crystal; space group; case; theory; remark; result
the second transition state in the aqueous cleavage of the In-O bond of In(OH)2(H2O)-OSi(OH)3 (a cluster model of a silicate of In) by H3PO4; -; "3 further explicit waters, etchant at 1 mol/L, a path on which the metal first binds the new group; at this point: 2 H transfers"; ωB97M-V/SMD//B3LYP-D4; -; "WBI(In–O_leaving) 0.33; IAO partial charge of the central In 1.59 e; IAO-derived partial atomic charge on the O being displaced -0.98 e"
monoclinic hafnium oxide; -; Fᵢ defect, charge state -1; HSE; -; "smallest eigenvalue of the on-site force-constant matrix of F 4.4 eV/Å²; on-site force constant of F along the intermediate principal axis 11.8 eV/Å²; on-site spring constant k_max of fluorine in the direction of greatest stiffness 16.4 eV/Å²"
sapphire (alumina); -; Y_Al–Vac_O complex, charge +1, spin 1/2, about C1 symmetry, nucleus: O with 4 Al at 1.85 to 1.99 Å, 1.95 Å from the atom with the most spin; HSE; -; "oxygen-17 hyperfine interaction tensor eigenvalue closest to zero -31.9 MHz; ¹⁷O HFC principal value Aii (second largest in magnitude) -32.0 MHz; oxygen-17 hyperfine interaction tensor eigenvalue farthest from zero -50.5 MHz; core-polarisation term of the isotropic ¹⁷O HFCC 4.30 MHz"
In-Zn-O in the amorphous phase (In:Zn at. ratio 1:2); -; "O atom (neighbours Zn at 1.97 Å (which has 4 O), Zn at 1.97 Å (5 O), In at 2.16 Å (5 O), In at 2.21 Å (5 O); 3.61 Å from the defect) at an O vacancy (charge +2; the missing O was bonded to 2 In and 2 Zn; nearest metals Zn at 2.1 Å, Zn at 2.3 Å, In at 2.4 Å, In at 2.4 Å and Zn at 2.8 Å)"; LAK ΔSCF on r2SCAN geometries; "not checked against measurements; a learned potential made the glass; includes a lasting rearrangement of the glass; without the cell's charged background, about 0.2 eV higher per unit of positive charge"; O 1s chemical shift in binding energy, referenced to the average of all O sites in the defect-free film -0.09 eV
protolytic elimination of HF from RhF₆ + HCOOH to form Rh(HCOO)F₅ in the gas phase; -; -; ωB97M-V//ωB97X-D3(BJ); this method missed its lab check on activation energies; H(TS) − H(separated reactants) at 298 K, quartet path, step 1 of 3 68.9 kJ mol⁻¹
oxygen vacancy close to the Si(001)–SiO₂ interface in structural model 3; -; 5.7 Å into the amorphous SiO2 from interface 1, total charge 0, reaction: Si-Si + a free H atom → Si• + H-Si, or a bridge of H; r2SCAN+rVV10; "one path at one site in one model; not checked against measurements"; energy of the transition state relative to the final state 1.70 eV
tetragonal (P42/nmc) HfO2 with Sr on 3.12% of the cation sites and Mo on 3.12% of the cation sites; -; stress-free, one quasi-random Hf30SrMoO64 cell; GGA-PBEsol; "not checked against measurements; the tetragonal cell is distorted, and is tetragonal only on average"; "pseudocubic lattice parameter, shortest axis 5.067 Å; intermediate pseudocubic lattice parameter 5.076 Å; largest pseudocubic lattice parameter 5.198 Å"
HCOOH* → HCOO* + H* on Cp-precovered Ir(111) (1.9 Cp/nm²); -; surface cell area 1.61 nm²; rev-vdW-DF2; "not checked against measurements; the layer has a lower arrangement that the search missed"; energy of reaction with all species adsorbed separately -0.75 eV
amorphous In-Ga-Zn-O (In:Ga:Zn = 1:4:1); -; "O atom (bonded to 1 In and 3 Ga; 2.81 Å from the defect) at interstitial H (charge -1; as H on metal; nearest metals Ga at 1.6 Å, Ga at 2.1 Å, In at 3.1 Å, Ga at 3.3 Å and Ga at 3.4 Å)"; r²SCAN; "such values missed their lab check; a learned potential made the glass; usually not the lowest form at this charge; includes a lasting rearrangement of the glass"; "C_Q (e²qQ/h) of ¹⁷O -2.54 MHz; quadrupolar asymmetry parameter ηQ 0.87"
the aqueous oxidation of the Si-Si bond of SiF3-SiH2SiH3 (a cluster model of silicon) by HO2⁻; -; 3 further explicit waters, etchant at 1 mol/L, multistep oxidation; LC-ωPBE-D3(BJ)/SMD//B3LYP-D4; "this method missed its lab check; the change with temperature is unreliable; another path, with a much lower barrier, may be taken instead"; log10(k_Eyring/s⁻¹) per bond at 80 °C with 1 mol/L etchant 2.5
Al2O3 on cation-terminated In0.5Ga0.5As(001); -; "O atom (bonded to 3 Al at 1.70 to 1.93 Å; 5.0 Å from the defect's centre; 5.2 Å into the amorphous Al2O3 from the interface) at an O vacancy (charge 0; 0.8 Å into the amorphous Al2O3 from the interface) in a stack"; HSE06 ΔSCF; "atoms' shifts narrowly missed their lab check; one small model of the interface; the alloy is an ordered stand-in; atoms move off their sites"; change in the same atom's O 1s binding energy on introducing the defect -0.10 eV
polar orthorhombic (Pca21) HfO2 with Al on 6.25% of the cation sites and Ta on 6.25% of the cation sites; -; (001) film at -2% biaxial strain, one quasi-random Hf28Al2Ta2O64 cell, uniform polarization reversal through the tetragonal structure; r2SCAN+rVV10; "this method missed its lab check; real films switch at far lower fields"; "intrinsic coercive field from max. dE/dP along the path, forward switching 19.0 MV/cm; intrinsic coercive field from max. dE/dP along the path, backward switching 19.7 MV/cm"
silicon carbide; #186; Ga on Si's site at the Si core of the Frank partial of vacancy type, 4H polytype, b = 1/4[0001], ξ along ⟨11-20⟩, faulted (0001) plane, lowest-energy core among those searched, 12.3 Å line length per defect; r²SCAN; -; "distance between Ga and its closest neighboring atom at the core, charge 0 1.98 Å; Löwdin Q(Ga), core site, charge state 0 0.59 e; lowest-energy site to core center distance (q = 0) 2.4 Å; excess Voronoi volume, in the undecorated dislocation core, of the lowest-energy site for defect charge 0 13.7 %"
amorphous In-Ga-Zn-O (In:Ga:Zn = 1:1:2); -; O atom (bonded to 2 In and 2 Zn at 1.97 to 2.15 Å), defect-free, melt-quenched sample 8; LAK on r2SCAN geometries; "such values missed their lab check; a learned potential made the glass"; C_Q (e²qQ/h) of ¹⁷O -2.06 MHz
beta-gallium oxide; -; N_O–N_O complex, charge +2, at a 3-fold site of O, Ci symmetry, local vibrational mode: the only one, mainly a stretch of N-N; r²SCAN; its lab check passed, but had no case like this; harmonic isotopic shift on replacing both ¹⁴N atoms of the defect with ¹⁵N -52.5 cm⁻¹
reaction Ti(Cp)* → Ti* + (Cp)* on Si/Ti-terminated Ti5Si3(0001); -; -; rev-vdW-DF2; "this method puts whole depositions too far uphill; the program warned about an electronic state"; energy of reaction with all species adsorbed separately 0.49 eV